Computed values

rev-vdW-DF2 run on decomposition of surface-bound CH2CHCH2 to surface-bound CH2CHCH and hydrogen adatom on Ir(111) finished: C-H distance in the transition state (breaking bond) = 1.47 Å, magnitude of the transition state's imaginary frequency (rigid slab) = 730 cm-1, net Bader charge on the adsorbate in the transition state = -0.18 e, zero-point correction to the forward barrier = -0.14 eV
transition-state theory on r2SCAN+rVV10 with RPBE's prefactor run on Mo monomer on Co(0001) with a quarter of the first-layer atoms replaced by Sb (remark: not checked against measurements; the adatom is metastable, as it's lower once it enters or rearranges the surface; the added element's arrangement is assumed) finished: rate per path of hopping in the easiest direction (25 °C) = 120 s⁻¹, rate per path of hopping in the easiest direction (100 °C) = 14000 s⁻¹, rate per path of hopping in the easiest direction (250 °C) = 3e+06 s⁻¹, rate per path of hopping in the easiest direction (400 °C) = 5.8e+07 s⁻¹
DFT (r2SCAN) run on InGaZnO4 (amorphous, quench rate = 270 K/ps), O atom (bonded to 1 In, 1 Ga and 1 Zn; 3.12 Å from the defect) at interstitial H (charge -1; as a hydroxyl; nearest metals Zn at 2.4 Å, Zn at 2.5 Å, Ga at 2.5 Å, Zn at 2.9 Å and Zn at 3.1 Å) (remark: such values missed their lab check; a learned potential made the glass; metals trap two of the electrons, and in HSE06 such forms are almost never as stable as charge +1; the sign means little, as η is near 1) finished: quadrupole coupling C_Q of ¹⁷O = -5.01 MHz, field-gradient asymmetry η = 0.96
DFT (r2SCAN) run on O vacancy–H complex near the amorphous Al2O3/bixbyite In2O3(001) interface, in the bixbyite In2O3 region, d = 2.4 Å from interface 1 (remark: one site in one model; shallow levels aren't counted; the passivant doesn't stay bonded at the defect; its depth differs with its charge) finished: stable charge with the Fermi level at the VBM of bixbyite In2O3 = 3 e, stable charge with the Fermi level at the CBM of bixbyite In2O3 = 1 e
r2SCAN+rVV10 run on bulk solid phase of HfF4 [C2/c], etch reaction HfF4(s) + 3 H(Me2amd)(g) → HfF(Me2amd)3(g) + 3 HF(g) (Me2amd = N,N'-dimethylacetamidinate) finished: overall reaction energy per atom removed = 3.97 eV
r2SCAN ΔSCF run on amorphous In-Ga-Zn oxide (In:Ga:Zn = 1:1:2), hydroxyl's O at interstitial H (charge +1) (remark: a learned potential made the glass; without the cell's charged background, about 0.2 eV higher per unit of positive charge; some sites include a lasting rearrangement of the glass) finished: core-level O 1s binding-energy shift (relative to its element's mean in the defect-free film, mean over 23 sites) = 1.60 eV, core-level O 1s binding-energy shift (relative to its element's mean in the defect-free film, lowest of 23 sites) = 0.82 eV, core-level O 1s binding-energy shift (relative to its element's mean in the defect-free film, highest of 23 sites) = 2.29 eV, core-level O 1s binding-energy shift (relative to its element's mean in the defect-free film, mean over the 4 sites where it's bonded to 1 Ga and 1 Zn) = 1.79 eV, core-level O 1s binding-energy shift (relative to its element's mean in the defect-free film, mean over the 5 sites where it's bonded to 2 In and 1 Zn) = 1.48 eV, core-level O 1s binding-energy shift (relative to its element's mean in the defect-free film, mean over the 6 sites where it's bonded to 1 In and 2 Zn) = 1.61 eV
r2SCAN+rVV10//rev-vdW-DF2 run on SiH2Br/W(110) (remark: the same calculation in rev-vdW-DF2 missed its lab check) finished: formation energy (against SiH4(g), HBr(g) and H2(g)) = -3.58 eV
scalar-relativistic Hartree-Fock run on isolated neutral Co–Bi atom pair, lowest state found, referenced to the free atoms (remark: not checked against measurements; lacks spin-orbit coupling, which matters here) finished: interaction energy (1 Å apart) = 203.1 eV, interaction energy (1.1 Å apart) = 133.0 eV, interaction energy (1.2 Å apart) = 87.66 eV, interaction energy (1.3 Å apart) = 58.73 eV, interaction energy (1.4 Å apart) = 39.36 eV, interaction energy (1.5 Å apart) = 26.73 eV